| Compound | Case | Theory | Remark | Energy of the final state relative to the neutral dangling bond alone, H2 in the gas and an electron at the conduction edge of 4H-SiC [eV] |
|---|---|---|---|---|
| C dangling bond with three Si back bonds near the interface of SiO2 on 4H-SiC{0001} polar faces | 0.8 Å into the 4H-SiC from interface 2, the C face, (000-1), of 4H-SiC against SiO2, total charge -1, reaction: C-H + H in a bond of the channel → bare C + H2 | HISS | one path at one site in one model; the bonds that change differ from those named; an end point may not be fully relaxed; the path dips below its end; the same calculation in HSE06 missed its lab check | -1.36 |